DFT results

[HSE06-D3(BJ)//r2SCAN+rVV10] Si(100)-(2×1) passivated with one H per dimer atom (two per dimer), etch step F2(g) → 2 F (together on a further Si), with the surface's Si-Si and Si-H parted (the first reaction of F2 near the Si-Si dimer bond of (*Si)2(*SiH)SiF), 1.18 nm² cell (remark: not checked against measurements): adsorption energy before reaction (negative if bound) = -0.05 eV